| Crystal | System | Theory | Remark | Result |
|---|---|---|---|---|
| gaseous Li(allyl) | name: (allyl)lithium | ωB97M-V//ωB97X-D3(BJ) | not checked against measurements; more diffuse functions might bind the anion more | AEA 0.05 eV; vertical electron detachment energy of the anion 0.06 eV |
| gaseous HfCp2 | name: bis(cyclopentadienyl)hafnium | B2GP-PLYP-D3(BJ)//ωB97X-D3(BJ) | not checked against measurements; a ground state's spin is unsure; more diffuse functions might bind the anion more | AEA 0.19 eV |
| gaseous GaH3(PMe3) | name: trihydrido(trimethylphosphine)gallium | ωB97M-V//ωB97X-D3(BJ) | not checked against measurements; the ion is at best metastable; a dipole-bound anion wouldn't show in this basis | adiabatic electron affinity (optimised anion fragmented but still loosely held together) -0.42 eV |
| gaseous Hf(CF3)(OMe)2 | name: dimethoxo(trifluoromethyl)hafnium | ωB97M-V//ωB97X-D3(BJ) | not checked against measurements | AEA 0.80 eV |
| gaseous GeMe3(NCO) | name: (isocyanato)trimethylgermane | B2GP-PLYP-D3(BJ)//ωB97X-D3(BJ) | not checked against measurements; the ion is at best metastable; a dipole-bound anion wouldn't show in this basis | AEA -0.79 eV |
| gaseous CHF2 | name: difluoromethyl radical | PBE0-D3(BJ)//ωB97X-D3(BJ) | this method's mean absolute error is over its lab check's limit | AEA 0.47 eV |
| gaseous CHCCH | - | ωB97M-V//ωB97X-D3(BJ) | not checked against measurements | AEA 1.02 eV |
| gaseous AlHMe2 | name: hydridodimethylaluminium (DMAH) | ωB97M-V//ωB97X-D3(BJ) | not checked against measurements; the ion is at best metastable | AEA -0.10 eV; vertical electron detachment energy of the anion 0.57 eV |
| gaseous OEt | name: ethoxyl radical | CCSD(T)//ωB97X-D3(BJ) | a structure keeps a stray imaginary mode | AEA 1.66 eV |
| gaseous TiCl3(NCMe) | name: (acetonitrile)trichlorotitanium | ωB97M-V//ωB97X-D3(BJ) | not checked against measurements | AEA 1.56 eV |
| gaseous MoO2Br | name: bromodioxomolybdenum | CCSD(T)//ωB97X-D3(BJ) | not checked against measurements; a ground state's spin is unsure | AEA 2.49 eV; vertical electron detachment energy of the anion 2.72 eV |
| gaseous CF3CH(CF2)OH | - | ωB97M-V//ωB97X-D3(BJ) | not checked against measurements | AEA 1.74 eV |
| gaseous ZnMe(SMe) | name: (methanethiolato)(methyl)zinc | B2GP-PLYP-D3(BJ)//ωB97X-D3(BJ) | not checked against measurements; the ion is at best metastable | AEA -0.04 eV; vertical electron detachment energy of the anion 0.90 eV |
| gaseous SiFCl3 | name: trichlorofluorosilane | PBE0-D3(BJ)//ωB97X-D3(BJ) | this method's mean absolute error is over its lab check's limit | AEA 0.70 eV |
| gaseous SeOF4 | name: tetrafluorooxoselenium | r2SCAN-D4//ωB97X-D3(BJ) | this method's mean absolute error is over its lab check's limit | AEA 3.89 eV |
| gaseous NiCp | name: (cyclopentadienyl)nickel | PBE0-D3(BJ)//ωB97X-D3(BJ) | not checked against measurements; a ground state's spin is unsure | AEA 0.75 eV; vertical electron detachment energy of the anion 0.88 eV |